First-principles data

[DFT-PBE] Ba2O6Ru (Fm-3m): formation energy = -1.66 eV per atom
[DFT-r2SCAN] Ga2Sn5S11 (P-3m1): formation energy = -0.51 eV per atom
[DFT-r2SCAN] Ca2CdZn3 (R-3m): formation energy = -0.28 eV per atom
[r2SCAN+U] CoFeAlO4 (Imma): formation energy = -2.20 eV per atom
[DFT-HSE06] AlCuP2Rb2 (P4_2/m): formation energy = -0.52 eV per atom
[DFT-r2SCAN] BNi3Sb (Pm-3m): formation energy = -0.02 eV per atom
[DFT-r2SCAN] Ba2MoO6Ta (Pmma): formation energy = -2.96 eV per atom
[DFT-r2SCAN] AgLiSr2 (Fm-3m): formation energy = -0.09 eV per atom
[DFT-r2SCAN] BaCdSi (P-6m2): formation energy = -0.42 eV per atom
[DFT-r2SCAN] Ag2AlCuLi2 (I4/mmm): formation energy = -0.18 eV per atom
[DFT-r2SCAN] Al2O6Te (R3): formation energy = -2.24 eV per atom
[DFT-r2SCAN] Au9Na11 (R-3m): formation energy = -0.31 eV per atom
[DFT-r2SCAN] Pd2Sb (Pnma): formation energy = -0.42 eV per atom
[DFT-PBE] Br3Ca2Cl3V (P2/m): formation energy = -1.83 eV per atom
[DFT-PBE] Pd5Pt2Rh (I4/mmm): formation energy = 0.00 eV per atom
[DFT-r2SCAN] Ba2O6Rb2 (I2_13): formation energy = -1.63 eV per atom
[r2SCAN+U] LiCuVF7 (C2): formation energy = -2.71 eV per atom
[DFT-r2SCAN] EuNi2Sb2 (I4/mmm): formation energy = -0.59 eV per atom
[r2SCAN+D4] C2H4O3Se (P-1): formation energy = -0.44 eV per atom
[DFT-r2SCAN] Ba2OSe (R-3m): formation energy = -2.44 eV per atom
[DFT-r2SCAN] antiperovskite FeNNi3: formation energy = 0.07 eV per atom
[DFT-r2SCAN] Ga8Sr2Zn9 (R-3m): formation energy = -0.15 eV per atom
[DFT-r2SCAN] MAX-phase InNZr2: formation energy = -1.22 eV per atom
[DFT-r2SCAN] LiNa5 (P-62m): formation energy = 0.02 eV per atom
[DFT-r2SCAN] PRhSe (R3): formation energy = -0.75 eV per atom
[DFT-r2SCAN] FNTa (I4/m): formation energy = -1.97 eV per atom
[r2SCAN+rVV10] B11O10S7Si2 (P-3): formation energy = -1.66 eV per atom
[DFT-r2SCAN] In2Li3Ni3 (I-42d): formation energy = -0.15 eV per atom
[DFT-r2SCAN] UNpReB6 (Pbam): formation energy = -0.60 eV per atom
[DFT-r2SCAN] Ba3Y2WO9 (P-3m1): formation energy = -3.27 eV per atom
[DFT-r2SCAN] O5PtRh2 (C2/c): formation energy = -0.71 eV per atom
[DFT-r2SCAN] AgCrOF5 (Cm): formation energy = -1.96 eV per atom